Formula, System, Method, Remark, Result
am-SiO2 with a surface concentration of 4.1 Si-CH3 moieties per nm², "O atom (in a molecule with no bond to the surface; bonded to C) of intact adsorbed benzaldehyde, surface coverage 0.69 nm⁻²", r2SCAN ΔSCF on r2SCAN+rVV10 geometries, "its lab check passed, but had no case like this; one small patch, and a learned potential made the glass; at best metastable, as a reacted form is lower", "O 1s core-electron binding energy (CEBE) from the adsorbate-free substrate's vacuum level on a scale anchored to one measured line 536.30 eV; O 1s BE shift from the substrate signal -1.03 eV; O 1s XPS shift due to initial-state effects, measured from the substrate's own peak -0.41 eV; final-state contribution to the O 1s core-level shift relative to the substrate peak -0.62 eV"
"hydroxylated monoclinic HfO2(-111), with 2.3 terminal OH and 2.3 bridging OH per nm²", "surface O atom (bonded to Hf, and to Hf of the adsorbate; accepting an H bond from O; level with the adsorbate-free surface's top heavy atom) beside the adsorbed product of the step O-Hf(C5H5)(NMe2)2* + O3 → O-Hf(C5H5)(NMe2)(NMeCH2-OOOH)* (earlier: HfCp(NMe2)3 binds at O-H and loses NMe2 as HNMe2), coverage 0.76 per nm²", r2SCAN ΔSCF on r2SCAN+rVV10 geometries, "its lab check passed, but had no case like this; the product may have lower forms", "O 1s core-electron binding energy (CEBE) from the adsorbate-free substrate's vacuum level on a scale anchored to one measured line 534.72 eV; O 1s BE shift from the substrate signal -0.48 eV; O 1s XPS shift due to initial-state effects, measured from the substrate's own peak -0.47 eV; final-state contribution to the O 1s core-level shift relative to the substrate peak -0.01 eV"
hydroxyl-terminated α-Al2O3(0001) at a bridging OH coverage of 15.3 nm⁻², "surface O atom (bonded to 2 Al, and to Al of the adsorbate; level with the adsorbate-free surface's top heavy atom) beside the adsorbed product of the step O-AlCl2* + H2O → O-AlCl(OH)* + HCl (earlier: AlCl3 monomer binds at O-H and loses Cl as HCl), surface coverage 0.73 nm⁻²", PBEsol ΔSCF on r2SCAN+rVV10 geometries, "its lab check passed, but had no case like this; the product may have lower forms", O 1s core-electron binding energy (CEBE) from the adsorbate-free substrate's vacuum level on a scale anchored to one measured line 534.15 eV; O 1s BE shift from the substrate signal -0.19 eV
pristine Ru(0001), "O atom (in C4CrO4; bonded to C; one of 2 alike) of reacted Cr(CO)6 (split into C4CrO4 (on Ru) and 2 × CO (on Ru)), surface coverage 0.99 nm⁻²", PBEsol ΔSCF on r2SCAN+rVV10 geometries, "its lab check passed, but had no case like this; other products may be lower; a charge-transfer final state, so the main line may lie higher", "O 1s binding energy (referenced to the Fermi level, calibrated to one measured line) 531.82 eV"
amorphous InGaZnO4 with 6.9 OH groups/nm², "surface O atom (bonded to H and In, and to Al of the adsorbate; donating an H bond to O; 2.0 Å below the adsorbate-free surface's top heavy atom) beside the adsorbed product of the step O-H* + O-AlMe2* → (O)2AlMe* + CH4 (earlier: AlMe3 monomer binds at O-H and loses Me as CH4), surface coverage 0.86 nm⁻²", PBEsol ΔSCF on r2SCAN+rVV10 geometries, "its lab check passed, but had no case like this; one small patch, and a learned potential made the glass; the surface is metastable, as it has a lower form; the product may have lower forms", O 1s core-electron binding energy (CEBE) from the adsorbate-free substrate's vacuum level on a scale anchored to one measured line 536.15 eV; O 1s BE shift from the substrate signal 1.51 eV
pristine monoclinic ZrO2(-111), "surface O atom (bonded to 2 Zr, and to Hf of the adsorbate; 0.1 Å above the adsorbate-free surface's top heavy atom) beside intact adsorbed Hf(NEtMe)4, surface coverage 0.75 nm⁻²", HSE06 ΔSCF on r2SCAN+rVV10 geometries, "its lab check passed, but had no case like this", O 1s core-electron binding energy (CEBE) from the adsorbate-free substrate's vacuum level on a scale anchored to one measured line 534.56 eV; O 1s BE shift from the substrate signal -0.62 eV